DFT results

Crystal; Case; Functional; Remark; Mean initial-state Ga 1s binding-energy shift (of the 14 bonded to 4 O, relative to the mean of all) [eV]; Mean initial-state Ga 1s binding-energy shift (of the 10 bonded to 5 O, relative to the mean of all) [eV]
a-InGaZnO (In:Ga:Zn = 3:2:1); 24 Ga atoms, defect-free, melt-quenched sample 4; DFT-r2SCAN; "not checked against measurements; a learned potential made the glass"; -0.04; 0.05